Simulation summary

α-cristobalite SiO2(101) with 4.9 single silanols per nm², O atom (in C2H7O3Si; bonded to H and Si; accepting an H bond from O, donating an H bond to O) of the adsorbed product of the step O-Si(nPr)(OMe)2* + H2O → O-Si(OH)(OMe)2* + C3H8 (earlier: Si(nPr)(OMe)3 binds at O-H and loses OMe as MeOH), coverage 0.61 per nm²
functional: PBEsol ΔSCF on r2SCAN+rVV10 geometries
remark: its lab check passed, but had no case like this; the product may have lower forms
BE(O 1s) relative to E_vac of the surface prior to adsorption (single-line experimental calibration): 538.50 eV
EB(O 1s) − EB(substrate O 1s): 0.55 eV